| crystal | symmetry | system | theory | remark | result |
|---|---|---|---|---|---|
| Ge₃SSe₂Y₆ | C2/m, #12 | - | LDA | - | DOS near EF (about ±0.4 eV) 0.278 states/eV per atom |
| ordered Cd₀.₅Hg₀.₅O | Pmmn, #59 | - | BEEF-vdW | - | DOS near EF (about ±0.4 eV) 0.366 states/eV per atom; highest zone-center phonon frequency of the computed cell 343.3 cm^-1 |
| HfZr2Pt3Ni3Zn3 | Imm2 | - | r2SCAN | - | DOS near EF (about ±0.4 eV) 0.600 states/eV per atom; highest zone-center phonon frequency of the computed cell 213.9 cm^-1 |
| AuCu | Pmma, #51 | - | HSE12s | - | DOS near EF (about ±0.4 eV) 0.252 states/eV per atom |
| FeMgO₄ | Pnc2, #30 | - | PBEsol | - | DOS near EF (about ±0.4 eV) 0.394 states/eV per atom; spin polarization P close to the Fermi level 59.80 %; VRH shear modulus G 42.71 GPa; E_Hill 114.7 GPa; maximum site-projected spin moment 1.603 μB; ν_VRH 0.343 |
| ordered Ta₄Al₀.₅Ga₀.₅Ge | P422, #89 | - | TASK | - | DOS near EF (about ±0.4 eV) 0.492 states/eV per atom |
| FePd₂Pt | P4/mmm, #123 | - | r2SCAN+rVV10 | - | DOS near EF (about ±0.4 eV) 0.709 states/eV per atom; spin polarization P close to the Fermi level -39.40 %; maximum site-projected spin moment 3.566 μB; ΔE_mix vs. Pm3̄m FePt₃ and Pm3̄m FePd₃ -10.97 meV per atom |
| CGe₁₃ | I4̄m2, #119 | - | PBEsol | - | DOS near EF (about ±0.4 eV) 0.107 states/eV per atom; VRH shear modulus G 47.22 GPa; E_Hill 116.9 GPa; elastic stiffness coefficient c11 137.4 GPa; elastic stiffness coefficient c12 36.75 GPa; elastic stiffness coefficient c13 50.14 GPa |
| NbAg4 | I4/m | - | vdW-DF2 | - | DOS near EF (about ±0.4 eV) 0.952 states/eV per atom |
| CoNi₃Si₈ | Pm3̄m, #221 | uniaxially strained by -1.5% along [110] | HISS | - | DOS near EF (about ±0.4 eV) 0.093 states/eV per atom |
| W3ZrTi2N6 | P4/mmm | - | r2SCAN+SOC | - | DOS near EF (about ±0.4 eV) 0.512 states/eV per atom |
| In₂IrLa | Cmcm, #63 | - | HSE06 | - | DOS near EF (about ±0.4 eV) 0.402 states/eV per atom |
| Ir2In2Al | C2/m | - | LDA | - | DOS near EF (about ±0.4 eV) 0.335 states/eV per atom |
| ordered Hf₀.₇₅Zr₀.₂₅Se₁.₂₅Te₀.₇₅ | P3m1, #156 | using the Hf₃TiSe₅Te₃ cell parameters | HSE06 | - | DOS near EF (about ±0.4 eV) 0.163 states/eV per atom |
| ordered Nb₄CuAl₀.₅In₀.₅ | P422, #89 | - | PBEsol | - | DOS near EF (about ±0.4 eV) 0.870 states/eV per atom; VRH shear modulus G 78.03 GPa; E_Hill 203.6 GPa; highest zone-center phonon frequency of the computed cell 422.2 cm^-1; ΔE_mix vs. I422 Nb₄CuIn and I422 Nb₄CuAl -9.417 meV per atom; ν_VRH 0.304 |
| CuIrMo₂ | Fmmm, #69 | - | TM | - | DOS near EF (about ±0.4 eV) 0.967 states/eV per atom |
| GeY | P2₁/m, #11 | - | LDA | - | DOS near EF (about ±0.4 eV) 0.527 states/eV per atom |
| AlCu₂Sc₃ | P4/mmm, #123 | - | HSE06 | - | DOS near EF (about ±0.4 eV) 0.478 states/eV per atom |
| Al₉CuMoW | P312, #149 | - | LDA | - | DOS near EF (about ±0.4 eV) 0.473 states/eV per atom |
| Cr₃Sb₈W | P422, #89 | - | LDA | - | DOS near EF (about ±0.4 eV) 0.724 states/eV per atom; spin polarization P close to the Fermi level 19.56 %; maximum site-projected spin moment 2.870 μB |
| Sn4ZrS9Te | P3m1 | - | BEEF-vdW | - | DOS near EF (about ±0.4 eV) 0.200 states/eV per atom |
| CdIn₆Y₃Zn₂ | C2/m, #12 | uniaxially strained by +2% along [010] | r2SCAN+D3(BJ)-ATM | - | DOS near EF (about ±0.4 eV) 0.334 states/eV per atom; E(ε) − E(0) 2.952 meV per atom; uniaxial tensile stress (negative in compression) 2.084 GPa |
| Ag₃Al₂Au₃GaY₃ | Imm2, #44 | ε = +3.6% along [001], all other strain components zero | PBEsol | - | DOS near EF (about ±0.4 eV) 0.387 states/eV per atom; E(ε) − E(0) 8.826 meV per atom; uniaxial tensile stress (negative in compression) 3.914 GPa |
| Ca10CuAg | I4/mmm | -1.2% biaxial strain in the (110) plane | r2SCAN | - | DOS near EF (about ±0.4 eV) 0.963 states/eV per atom; E(ε) − E(0) 1.486 meV per atom; mean biaxial stress (tension positive) -0.572 GPa |
| BaCaP2As2 | P-1 | - | r2SCAN | - | DOS near EF (about ±0.4 eV) 0.157 states/eV per atom; VRH shear modulus G 24.41 GPa; E_Hill 62.35 GPa; highest zone-center phonon frequency of the computed cell 397.9 cm^-1; ΔE_mix vs. P21/m BaPAs and P21/m CaPAs 48.94 meV per atom; ν_VRH 0.277 |
| CuAuMg6Zn4 | Imm2 | - | PBEsol | - | DOS near EF (about ±0.4 eV) 0.257 states/eV per atom; highest zone-center phonon frequency of the computed cell 318.9 cm^-1 |
| NiSe | Fm-3m | - | LDA (VWN) | - | DOS near EF (about ±0.4 eV) 0.754 states/eV per atom |
| PtS₃Se₅Ti₃ | P3m1, #156 | - | r2SCAN+rVV10 | - | DOS near EF (about ±0.4 eV) 0.262 states/eV per atom |
| Ir₂MnRuV₂ | I4mm, #107 | - | AM05 | - | DOS near EF (about ±0.4 eV) 1.222 states/eV per atom; spin polarization P close to the Fermi level -14.32 %; maximum site-projected spin moment 3.405 μB |
| Ge₃PdSr | Fmm2, #42 | - | r2SCAN | - | DOS near EF (about ±0.4 eV) 0.323 states/eV per atom |
| SrCaRh3Mg | R3m | - | TPSS | doubtful: the average over energy may be far from the value at the Fermi level itself, and can even change the other way | DOS near EF (about ±0.4 eV) 0.907 states/eV per atom |
| P₂ScZr | C2/m, #12 | - | r2SCAN | - | DOS near EF (about ±0.4 eV) 0.358 states/eV per atom; highest zone-center phonon frequency of the computed cell 357.3 cm^-1 |